Calculated properties

| formula | symmetry | theory | result |
|---|---|---|---|
| MgY3N | Cmmm | r2SCAN | average volume of yttrium atoms by Bader partitioning 21.6 Å3; average volume of magnesium atoms by Bader partitioning 36.1 Å3; average volume of nitrogen atoms by Bader partitioning 16.7 Å3 |
| ZnSc2S4 | Fd-3m | r2SCAN | average volume of zinc atoms by Bader partitioning 13.6 Å3; average volume of scandium atoms by Bader partitioning 10.0 Å3; average volume of sulfur atoms by Bader partitioning 27.7 Å3 |
| Li3Ca2PaS6 | C2/m | r2SCAN | average volume of lithium atoms by Bader partitioning 4.0 Å3; average volume of calcium atoms by Bader partitioning 13.0 Å3; average volume of protactinium atoms by Bader partitioning 18.3 Å3; average volume of sulfur atoms by Bader partitioning 32.4 Å3 |
| Zn2MgLaSi2 | P-3m1 | r2SCAN | average volume of lanthanum atoms by Bader partitioning 23.0 Å3; average volume of magnesium atoms by Bader partitioning 6.0 Å3; average volume of zinc atoms by Bader partitioning 17.5 Å3; average volume of silicon atoms by Bader partitioning 25.3 Å3 |
| Cu6InAl | Pmm2 | r2SCAN | average volume of copper atoms by Bader partitioning 13.3 Å3; average volume of indium atoms by Bader partitioning 15.8 Å3; average volume of aluminum atoms by Bader partitioning 8.1 Å3 |
| PtZr | Pnma | r2SCAN | average volume of zirconium atoms by Bader partitioning 13.5 Å3; average volume of platinum atoms by Bader partitioning 24.7 Å3 |
| InPd4Ba2Ge3 | P-4m2 | r2SCAN | average volume of barium atoms by Bader partitioning 24.8 Å3; average volume of palladium atoms by Bader partitioning 22.0 Å3; average volume of indium atoms by Bader partitioning 20.5 Å3; average volume of germanium atoms by Bader partitioning 20.0 Å3 |
| Au4Zn2Ga | Cmcm | r2SCAN | average volume of gold atoms by Bader partitioning 20.4 Å3; average volume of zinc atoms by Bader partitioning 11.2 Å3; average volume of gallium atoms by Bader partitioning 13.6 Å3 |
| AuY2Ge | Amm2 | r2SCAN | average volume of yttrium atoms by Bader partitioning 16.4 Å3; average volume of gold atoms by Bader partitioning 32.3 Å3; average volume of germanium atoms by Bader partitioning 30.0 Å3 |
| Zn5Pd6 | Immm | r2SCAN | average volume of palladium atoms by Bader partitioning 17.5 Å3; average volume of zinc atoms by Bader partitioning 11.0 Å3 |
| Mg3CuAl3Si2 | P-62m | r2SCAN | average volume of magnesium atoms by Bader partitioning 6.1 Å3; average volume of copper atoms by Bader partitioning 29.0 Å3; average volume of aluminum atoms by Bader partitioning 11.2 Å3; average volume of silicon atoms by Bader partitioning 35.1 Å3 |
| Pd2Ni7Fe | P2/m | r2SCAN | average volume of iron atoms by Bader partitioning 10.4 Å3; average volume of nickel atoms by Bader partitioning 10.9 Å3; average volume of palladium atoms by Bader partitioning 15.2 Å3 |
| GaCuV2 | P4/mmm | r2SCAN | average volume of vanadium atoms by Bader partitioning 11.6 Å3; average volume of copper atoms by Bader partitioning 14.6 Å3; average volume of gallium atoms by Bader partitioning 15.7 Å3 |
| Ag3Pd2Y | P6/mmm | r2SCAN | average volume of yttrium atoms by Bader partitioning 17.2 Å3; average volume of palladium atoms by Bader partitioning 19.9 Å3; average volume of silver atoms by Bader partitioning 19.2 Å3 |
| WNb2Se2S4 | Cm | r²SCAN+rVV10 | average volume of niobium atoms by Bader partitioning 12.7 Å3; average volume of tungsten atoms by Bader partitioning 14.0 Å3; average volume of selenium atoms by Bader partitioning 24.8 Å3; average volume of sulfur atoms by Bader partitioning 22.6 Å3 |
| cubic perovskite barium ruthenium trioxide | Pm-3m | r2SCAN | average volume of barium atoms by Bader partitioning 20.4 Å3; average volume of ruthenium atoms by Bader partitioning 10.5 Å3; average volume of oxygen atoms by Bader partitioning 11.3 Å3 |